Calculated properties

ordered In0.25Ga0.75Sb [Pm], -1.5% uniaxial strain parallel to [001] by PET-MAD-S 1.6 (machine-learned potential) -> atomic volume 30 A^3/atom
Ge2HfSiO6 [P4/mmm] by DFT-PBE -> atomic volume 12 A^3/atom